Calculated properties

α-quartz SiO2, S_O, charge +1, spin 1/2, about C1 symmetry, nucleus: S with 2 Si at 2.17 to 2.18 Å, part of the defect and with the most spin by HSE06 (remark: the isotropic part lacks core polarization) => principal ³³S hyperfine value (smallest in size) -56.5 MHz, principal ³³S hyperfine value (middle in size) -58.4 MHz, principal ³³S hyperfine value (largest in size) 192 MHz
ZnGaInO4 in #10, S_O, Ga and Zn ordered in rows, charge +1, spin 1/2, on the O site with 2 Ga and 2 Zn at a mean 2.03 Å, about Cs symmetry, nucleus: S with 2 Ga at 2.25 Å and 2 Zn at 2.27 to 2.46 Å, part of the defect and with the most spin by HSE06 (remark: this charge is never the stable one; the isotropic part lacks core polarization) => principal ³³S hyperfine value (smallest in size) -31.3 MHz, principal ³³S hyperfine value (middle in size) -31.8 MHz, principal ³³S hyperfine value (largest in size) 157 MHz